Calculated properties

SrMg6Ge2 [P4/mmm], As substituting for Ge, 1 in 8
functional: r2SCAN+SOC
density of states within about 0.4 eV of the Fermi level: 0.310 states/eV per atom

Ta2Ir2Au [P4/mbm]
functional: HSE12s+SOC
density of states within about 0.4 eV of the Fermi level: 0.428 states/eV per atom

GeMg$_{3}$Rh$_{3}$ [No. 166], neutral magnesium vacancy (V$_{\mathrm{Mg}}$), simulation box of 28 atoms
functional: HISS
density of states within about 0.4 eV of the Fermi level: 0.206 states/eV per atom

Ge$_{6}$Hf$_{5}$Mo$_{5}$ [No. 150]
functional: SG4
density of states within about 0.4 eV of the Fermi level: 0.680 states/eV per atom